{"formula": "Rb2Ac2NpS6", "sg": "C2/m", "xc": "r2SCAN+rVV10", "⟨V_Bader⟩(Rb) [Å^3]": 29.6, "⟨V_Bader⟩(Ac) [Å^3]": 25.4, "⟨V_Bader⟩(Np) [Å^3]": 19.5, "⟨V_Bader⟩(S) [Å^3]": 36.4}